{"compound": "ordered K₀.₂₅Rb₀.₂₅Li₀.₅I", "space_group": "Amm2", "method": "WC", "remark": "doubtful: it includes the strain energy of another functional's geometry", "formation energy referenced to the Cmcm phases of RbLiI₂ and KLiI₂ [meV atom⁻¹]": 0.869}